First-principles data

PBEsol Born charges gives the cell's unreacted Si-H bonds (7, held in place) around the step SiH2Cl2(g) → SiH2Cl* + Cl* (at two bonded surface atoms (bare Ge and bare Ge)) on otherwise H-covered Si(110) (1.3 nm² cell) (remark: not checked against measurements; rough, from few k-points) a ΣI_IR of their stretches (before the step, E ∥ surface normal) of 49 km/mol.
PBEsol Born charges gives the cell's unreacted N-H bonds (10, held in place) around the step N-H* + Hf(NEtMe)4 → N-Hf(NEtMe)3* + HNEtMe on NH2-functionalized (101) face of α-cristobalite SiO2 (4.9 groups/nm²) (computational cell 1.6 nm² in area) (remark: not checked against measurements; one of several forms of this termination; rough, from few k-points) a ΣI_IR of their stretches (before the step, E ∥ surface normal) of 49 km/mol.